## Co8IrAg2Cu (Pm)
SevenNet-l3i5 (machine-learned potential) results
shear modulus (VRH average): 50.15 GPa
modulus of elasticity (Hill average): 137.4 GPa
highest Gamma-point phonon wavenumber of the calculated cell: 310.9 cm⁻¹

## vacancy-ordered double perovskite cesium hexachloroplumbate(IV) (Fm-3m, #225), (110) surface, 15.3 Å thick layer
GGA-PBE results
surface energy: 0.1 J m⁻²

## Ag10P2S8ICl3 (Cm, #8)
GGA-PBEsol results
electron effective mass: 0.21 m_0

## Si5PC2 (Cm), far pair
PET-OMAD-S (machine-learned potential) results
defect–defect interaction energy (negative if attractive): -1.264 eV